Simulation summary

When Rb2K3AgO2Te (space group Pmm2) is calculated with r2SCAN meta-GGA, the average distance from K to its 2 nearest neighbors is 2.729 Å.